DFT results

| Crystal | Symmetry | System | Theory | Surface energy σ [J/m^2] |
|---|---|---|---|---|
| Ga3BN3P | P3m1 | (11-20) surface, 7.9 Å film | GGA-PBEsol | 1.50 |
| ScAgGe | P6̄2m, No. 189 | (101̄0) surface, 7.9 Å film | GGA-PBEsol | 1.46 |